Simulation summary

amorphous InGaZnO4 with a surface OH density of 6.9 nm⁻², O atom (in CO2; bonded to C, and to 2 Zn of the surface) of reacted CO2 (turned into CHO3 (with OH from the slab, on In and Zn)), adsorbate coverage of 0.86 per nm² | PBEsol ΔSCF on r2SCAN+rVV10 geometries (remark: not checked against measurements; one small patch, and a learned potential made the glass; the surface is metastable, as it has a lower form; other products may be lower) | O 1s core-level shift with respect to C-bound O in gaseous CO2 -4.38 eV
amorphous indium gallium zinc oxide with an atomic ratio of In:Ga:Zn = 1:2:1, O atom (neighbours Ga at 1.93 Å (which has 4 O), Ga at 2.02 Å (4 O), Zn at 2.07 Å (5 O), In at 2.30 Å (5 O); 2.9 Å from the defect) at an O vacancy (charge +2; the missing O was bonded to 2 Ga and 1 Zn; nearest metals Zn at 2.2 Å, Ga at 2.3 Å, Ga at 2.6 Å, Zn at 3.3 Å and Zn at 3.5 Å) | HSE06 ΔSCF on r2SCAN geometries (remark: not checked against measurements; a learned potential made the glass; without the cell's charged background, about 0.2 eV higher per unit of positive charge) | O 1s BE shift vs. mean O BE of the defect-free film 0.71 eV
bixbyite yttrium oxide, O self-interstitial (O_i), charge 0, atom: O with 1 O at 1.48 Å and 3 Y at 2.21 to 2.43 Å, part of the defect | PBEsol ΔSCF on r2SCAN geometries (remark: such values missed their lab check) | O 1s BE shift vs. pristine crystal 2.60 eV
m-hafnium oxide, Ir at the Hf position (Ir_Hf), charge -1, atom: O with 1 Ir at 2.02 Å and 2 Hf at 2.03 to 2.07 Å, 2.0 Å from the defect | PBEsol ΔSCF on r2SCAN geometries (remark: such values missed their lab check) | ΔEB(O 1s) relative to the same site in the perfect lattice 0.16 eV | O 1s core-level shift with respect to the site-averaged pristine bulk value -0.08 eV
silanol-terminated SiO2 (α-cristobalite, (101) face) with 4.9 single ≡Si–OH sites per nm², O atom (in C4H10AlO4; bonded to H and O; accepting an H bond from O, donating an H bond to O) of the adsorbed product of the step O-AlMe(OiPr)* + O3 → O-Al(OiPr)(CH2-OOOH)* (earlier: AlMe2(OiPr) monomer binds at O-H and loses Me as CH4), adsorbate coverage of 0.61 per nm² | HSE06 ΔSCF on r2SCAN+rVV10 geometries (remark: not checked against measurements; the product may have lower forms; less sure, as electrons probably drifted into a level that the hole pulls down) | BE(O 1s) − BE(O 1s, O bonded to O in O3 gas) -2.18 eV
amorphous Al2O3/amorphous InGa3Zn2O8 heterostructure, O atom (bonded to 1 H at 0.99 Å, 1 Ga at 1.96 Å, 1 Zn at 2.24 Å and 1 In at 2.47 Å; bonded to the added H; 4.0 Å into the amorphous InGa3Zn2O8 from the interface) at W on Ga's site with added H (charge +4; 2.8 Å into the amorphous InGa3Zn2O8 from the interface) in a stack | r2SCAN ΔSCF on HSE06 geometries (remark: atoms' shifts narrowly missed their lab check; one small model of the interface; includes a wider rearrangement of the stack; a lower structure may be missing) | change in the same atom's O 1s binding energy on introducing the defect 2.21 eV
SiO2 on Si(111), O atom (bonded to 2 Si at 1.59 to 1.60 Å with an angle of 167°; 3.0 Å from the defect's centre; 5.9 Å into the amorphous SiO2 from the interface) at interstitial H (charge +1; 5.1 Å into the amorphous SiO2 from the interface) in a stack | PBEsol ΔSCF on HSE06 geometries (remark: atoms' shifts narrowly missed their lab check; one small model of the interface) | O 1s core-electron binding energy shift (ΔCEBE), zeroed at the interior average of the amorphous SiO2 film without the defect 0.79 eV | O 1s core-level shift in the initial-state approximation, relative to the average for atoms inside the amorphous SiO2 in the absence of the defect 0.82 eV | O 1s final-state shift, referenced to the mean peak position in the interior of the pristine amorphous SiO2 -0.03 eV